DFT results

We ran DFT (r2SCAN) on Cl on O's site in amorphous InGaZnO4 (mean over sites) (remark: a learned potential made the glass; not checked against measurements) and found that its energy change on filling the oxygen vacancy from ½Cl₂ (charge 0 before and +1 after, Fermi level at the conduction band edge, negative if favourable) is -2.19 eV and its energy change on filling the oxygen vacancy from ½Cl₂ (charge +2 before and +1 after, Fermi level at the conduction band edge, negative if favourable) is -1.89 eV.